DFT results

crystal & space group & method & calculated bandgap [eV] \\
\hline
BaAlV$_{2}$O$_{8}$ & #164 & DFT-HSE06 & 0.00 \\
K$_{3}$BaCu$_{7}$S$_{6}$ & #12 & DFT-HSE06 & 1.15 \\
C$_{18}$H$_{14}$F$_{2}$N$_{2}$Si & #2 & r²SCAN+rVV10 & 2.25 \\
Ba$_{3}$Mg$_{2}$Zn$_{4}$ & #12 & DFT-r2SCAN & 0.00 \\